Q: What does r2SCAN+rVV10 give for Ga2SnO3 [P2_1]?
A: The magnetization M is 0.00 μB per atom.

Task: estimate the r2SCAN+D4 result for 2H-WS2 [P63/mmc].
Answer: vacuum potential step across an isolated monolayer 0.00 eV

Q: What does AFQMC on cohesion (with the RPA's size correction) give for LiBiSe2 [P3m1]?
A: The AFQMC cohesive energy is 3.18 eV atom⁻¹ and the fraction of the cohesive energy due to electron correlation is 57 %.

Q: What does r2SCAN+U+rVV10 give for NiMo2O7 [C2/c]?
A: The enthalpy of formation is -1.79 eV atom⁻¹.

Task: estimate the r²SCAN result for CdTi2Te4 [Fd-3m].
Answer: enthalpy of formation -0.73 eV atom⁻¹

Task: estimate the r2SCAN+rVV10 result for Re(NH3)2O(OH)2·2H2O [C2].
Answer: cell volume per atom 7.2 Å3/atom

Task: estimate the r²SCAN result for La3CrTiN6 [Cm] (remark: the magnetic order is undecided).
Answer: maximum magnetic moment on an individual atom 0.82 Bohr magnetons, magnetisation μ0M 0.07 T and abs(P(EF)) 90 %

Q: What does r²SCAN give for Sr3PtTe4 [P2_1/m]?
A: The magnetization M is 0.00 μB per atom.

Task: estimate the G₀W₀@HSE06 result for LaCu2O4 [C2/c].
Answer: G0W0/HSE06 lowest spin-allowed direct bandgap 2.16 eV, spin splitting of the conduction band edge (HSE06+G0W0) 0.05 eV, HSE06+G0W0 band gap 2.16 eV and energy separation between spin-up and spin-down valence band maxima from one-shot GW on HSE06 0.90 eV

Task: estimate the r²SCAN result for CsCl-type FeSi.
Answer: mass per unit volume 6.87 g/cc, crystal binding energy relative to isolated atoms 4.94 eV atom⁻¹ and DOS at the Fermi level 0.129 per eV per atom
In the lab, FeSi (P213) shows a density of 6.1 g/cm³ (300 K).

Task: estimate the r²SCAN result for Ti6FeC7 [R-3].
Answer: magnetization M 0.00 μB per atom

Task: estimate the r²SCAN result for La3Y2Si5 [P6_3/mmc].
Answer: mass per unit volume 4.34 g/cc, ΔE vs. competing phases 290 meV per atom, crystal binding energy relative to isolated atoms 4.89 eV atom⁻¹ and DOS at the Fermi level 0.92 per eV per atom

Task: estimate the r²SCAN result for Mg5Fe3H20 [Cm].
Answer: enthalpy of formation -0.21 eV atom⁻¹

Task: estimate the r²SCAN result for Al2Si [Imma].
Answer: mass per unit volume 2.61 g/cc, ΔE vs. competing phases 27 meV per atom, crystal binding energy relative to isolated atoms 3.92 eV atom⁻¹ and DOS at the Fermi level 0.25 per eV per atom

Q: What does PBEsol+DMFT at 600 K with a fixed double counting give for FePd2 [Pnma] (double counting: fixed, bands: pbesol, kelvin: 600)?
A: The spectral weight on magnetic ions normalised to the total at the poorer edge of the DMFT energy gap, assigned 0 if there is no gap or a broad band sets it is 0.00 % and the average long-lived magnetic moment of the Fe atoms from DMFT is 2.91 Bohr magnetons.

Q: What does r²SCAN give for V12Cu3Ga4AlN4 [P1]?
A: The cell volume per atom is 11.5 Å3/atom.

Task: estimate the r²SCAN result for SrInRuO5 [Fmmm].
Answer: theoretical lowest direct bandgap 0.81 eV

Q: What does r2SCAN+rVV10 give for KAsTeO6 [P312]?
A: The magnetization M is 0.00 μB per atom.

Task: estimate the r²SCAN result for Mo2SiO5 [I4_1md] (spin polarisation off).
Answer: cell volume per atom 12.3 Å3/atom

Q: What does r²SCAN give for Zn3Be2O5 [P2_1]?
A: The mass per unit volume is 5.14 g/cc, the ΔE vs. competing phases is 28 meV per atom and the crystal binding energy relative to isolated atoms is 4.77 eV atom⁻¹.

Q: What does r²SCAN give for the (111) surface of Mn2CoGa [P4/mmm]?
A: The work function Φ is 4.45 eV.

Q: What does r2SCAN+U give for Ni2MoO6 [P-3]?
A: The enthalpy of formation is -1.39 eV atom⁻¹.

Q: What does HSE give for NaMgIrH6 [R-3m]?
A: The theoretical band gap is 4.67 eV.

Task: estimate the r2SCAN+U result for CuMoF5 [P-1].
Answer: enthalpy of formation -2.36 eV atom⁻¹

Q: What does r2SCAN+rVV10 give for Ti2PN [P63/mmc]?
A: The enthalpy of formation is -1.62 eV atom⁻¹.

Task: estimate the r2SCAN+rVV10 result for MnSn(OH)6 [R-3].
Answer: enthalpy of formation -1.41 eV atom⁻¹

Q: What does r2SCAN+rVV10 give for Th3IrH4O4 [Amm2]?
A: The mass per unit volume is 11.09 g/cc, the crystal binding energy relative to isolated atoms is 6.31 eV atom⁻¹ and the DOS at the Fermi level is 0.237 per eV per atom.

Task: estimate the r2SCAN+U result for Cu5O4 [P-1].
Answer: maximum magnetic moment on an individual atom 0.62 Bohr magnetons, magnetisation μ0M 0.00 T and magnetic energy difference ΔE = E_other − EFM (lowest-energy other order) -40 meV per magnetic atom

Q: What does r2SCAN+rVV10 give for In5As4P [P2_1]?
A: The magnetization M is 0.00 μB per atom.

Task: estimate the HSE result for Li3MnSiO4(O2) [P2_1/m].
Answer: cell volume per atom 9.6 Å3/atom

Q: What does r²SCAN give for W2MoN6 [R32]?
A: The enthalpy of formation is -0.38 eV atom⁻¹.

Task: estimate the LDA against the same mixture relaxed again result for ThNi2Ir3 [P6/mmm] (compare: mixture).
Answer: LDA decomposition energy (compound minus competing-phase mixture) -25 meV per atom